When atomic O adsorbed on W(110), with half a layer of O in threefold hollows (2×1) (at an adsorbate coverage of 0.88 per square nanometre) is calculated with vdW-DF2 (remark: a bond of the surface opens), the shortest bond from adsorbate O to surface W is 2.09 Å.